Calculated properties

| formula | space group | case | theory | result |
|---|---|---|---|---|
| gold monosulfide (AuS) | #12 | no spin | r2SCAN+rVV10 | volume 21.6 Å³ per atom |
| Tc₄MnCu₂NaO₁₂ | #71 | - | r2SCAN+U+rVV10 | largest atomic moment 3.44 μB; magnetisation 0.00 T; lead of parallel spins over the best other order -207 meV per magnetic atom |
| VFeO₃ | #12 | - | HSE06 | theoretical band gap 0.92 eV |
| Cu₃YGe₂ | #129 | - | r²SCAN | formation energy -0.44 eV per atom |
| Cs₉C₂N₂I₇ | #12 | - | SCAN | theoretical least direct gap 4.50 eV |
| BiMoS3 | P21 | - | r2SCAN+rVV10 | volume 21.6 Å³ per atom |
| CrGa₂ScSe₆ | #31 | - | r2SCAN+rVV10 | theoretical least direct gap 1.54 eV |
| Mo₅O₁₄Cl₂ | #8 | - | r2SCAN+rVV10 | energy above competing phases 28 meV/atom |
| Ga₇C | #8 | - | r²SCAN | magnetic moment 0.00 μB per atom |
| SnZnV₆ | #123 | - | r²SCAN | largest atomic moment 1.52 μB; size of the spin polarisation at Fermi level 0.00 %; lead of parallel spins over the best other order -69 meV per magnetic atom |
| Tc₆Ti₂Mn₃Cu₃Ca₂O₂₄ | #148 | - | r2SCAN+U | theoretical least direct gap 0.25 eV |
| MgB₂C₂ | #58 | - | diffusion Monte Carlo on cohesion (with LDA's fixed nodes, against r2SCAN) | correction by diffusion Monte Carlo to the cohesive energy -0.14 eV per atom |